formula; symmetry; system; functional; result
RbMgH2F; #123; uniaxially strained by +2.25% along [110], zero transverse strain; DFT (PBEsol); "frequency of the lowest Γ-point optical mode (negative values denote imaginary frequencies) 142.4 cm^-1; ⟨ε∞⟩ 3.112; n∞ (orientational average) 1.764"
AgNa2LaI6; #146; -; SevenNet-l3i5+D3(BJ) (machine-learned potential); frequency of the lowest Γ-point optical mode (negative values denote imaginary frequencies) 27.16 cm^-1